Simulation summary

[r²SCAN] Au4 Cr1 [I4/m, no. 87], (231)-oriented surface: work function φ = 4.94 eV
[Boltzmann equation in the hybrid HSE06] CaV2O6 (calcium metavanadate) [C2/m, no. 12], temperature: 300: HSE06-BTE ⟨κl⟩ at 300 K = 3.65 W m⁻¹ K⁻¹, lattice thermal conductivity along the least conductive direction at 300 K (BTE, HSE06) = 1.85 W m⁻¹ K⁻¹, ratio of maximum to minimum directional lattice thermal conductivity at 300 K from the Boltzmann transport equation with HSE06 = 3.18, phonon ⟨Γ/ω⟩ at 300 K (HSE06, BTE) = 3.78 %, κC/(κP + κC) at 300 K (phonon BTE, HSE06) = 11.55 %
[r²SCAN] Y4ZnGa3 [Imm2]: current spin polarization P (majority minus minority) = 7 %, minimum plasma frequency over all directions = 1.46 eV, largest principal plasma frequency = 3.87 eV, ρλ = 23.8 10⁻¹⁶ Ω m², best-axis resistivity scaling figure of merit ρ0 × λ = 12.7 10⁻¹⁶ Ω m², ρλ figure of merit along the least favorable axis = 69.2 10⁻¹⁶ Ω m²
[r2SCAN+DMFT at 600 K with J = 1.1 eV and a fixed double counting, paramagnetic, with an assumed rate for phonons] Heusler Co2MnGa [Fm-3m], j: 1.1, double counting: fixed, bands: r2scan, kelvin: 600: paramagnetic-state electrical resistivity at 600 K from dynamical mean-field theory = 148 uOhm cm, Seebeck coefficient S of the paramagnetic phase at T = 600 K from DMFT = 13 μV/K
[vdW-DF3-opt2] Cl5 N2 Sr4 [Immm, no. 71]: net magnetic moment μ = 0.00 μ_B/atom
[r2SCAN+DMFT at 600 K with no U on the anions, paramagnetic, at long wavelengths] Cr3 Li2 O8 Sb1 [P6_3mc, no. 186]: long-wavelength index of refraction from dynamical mean-field theory = 2.187
[rev-vdW-DF2] W2N (ditungsten nitride) [P6_3/mmc, no. 194]: net magnetic moment μ = 0.00 μ_B/atom
[r²SCAN] Ba1 Bi1 Hg2 [Pnma, no. 62]: E_f = -0.49 eV/atom
[r2SCAN+rVV10] Ca4 Ga1 Si3 [Pmm2, no. 25]: bulk elastic modulus = 54 GPa
[r²SCAN] Ge1 In1 O2 [R-3m, no. 166]: E_f = -1.22 eV/atom
[r²SCAN] Ta5W2 [I4/mmm], (105) surface: work function φ = 4.47 eV
[r²SCAN] Fe6 Rh1 Si1 [P4/mmm, no. 123], (201)-oriented surface: specific surface energy = 2.35 J/m²
[r²SCAN] Cu2AlSi2 [P4/nmm]: TD-DFT optical penetration depth δp at λ = 30.4 nm = 40.1 nm, TD-DFT optical penetration depth δp at λ = 58.4 nm = 26.7 nm, R(30.4 nm) from TDDFT = 0.28 %, R(58.4 nm) from TDDFT = 6.4 %
[r²SCAN] SmFe4Al8 [I4/mmm], (101) surface: specific surface energy = 1.80 J/m²
[r2SCAN+rVV10] La3 N1 Si1 [Pnma, no. 62]: width of the photon-energy range with indefinite permittivity = 0.00 eV, CIELAB chroma = 5, CIELAB lightness = 74, a* = -2, CIELAB yellow-blue coordinate b* = 5, lowest plasma energy ħω_p over all polarisations = 2.20 eV
[GGA-PBEsol] Ag2 Be1 Si1 Te4 [I-4, no. 82], temperature: 300: c-axis lattice thermal conductivity at 300 K (BTE, PBEsol) = 1.90 W m⁻¹ K⁻¹
[r2SCAN+rVV10] Na3 O1 S3 V1 [Pnma, no. 62]: bulk elastic modulus = 32 GPa
[r²SCAN] Ba1 Rh2 Si2 [P2_1/c, no. 14]: mass per unit volume = 6.49 g cm⁻³, energy relative to the most stable decomposition products = -111 meV atom⁻¹, E_coh per atom = 5.41 eV/atom, N(EF) = 0.32 per eV per atom
[HSE06] Hf3 O8 Si1 [P-43m, no. 215]: E_f = -3.40 eV/atom
[r²SCAN] Pm2SiO4Se [Pbcm]: E_f = -3.29 eV/atom
[G₀W₀@r2SCAN (with r2SCAN's spin-orbit coupling added)] Bi2 O1 Se2 [P4/nmm, no. 129]: minimum vertical band gap from one-shot GW with spin-orbit coupling = 0.66 eV, computed energy difference between the lowest direct and fundamental quasiparticle gaps (G₀W₀ including spin–orbit coupling) = 0.00 eV
[r²SCAN] C3 Ta2 Tm2 [C2/m, no. 12] (remark: 4f moments left out): net magnetic moment μ = 0.00 μ_B/atom
[r²SCAN] TiGeO4 [I41md]: E_f = -2.53 eV/atom
[r²SCAN] Co5 Y1 [P6/mmm, no. 191], (11-21)-oriented surface: work function φ = 4.05 eV